Simulation summary

N_3≡Si• centre close to the SiO₂/Si₃N₄ interface (2.0 Å into the amorphous Si3N4 from interface 1, total charge +1, reaction: Si-H → bare Si + H on a nearby anion) was studied in r2SCAN meta-GGA (remark: one path at one site in one model; not checked against measurements), where its energy of the transition state relative to the neutral passivated site alone and a hole at the valence edge of amorphous Si3N4 equals 2.33 eV and its energy of the final state relative to the neutral passivated site alone and a hole at the valence edge of amorphous Si3N4 equals 1.86 eV.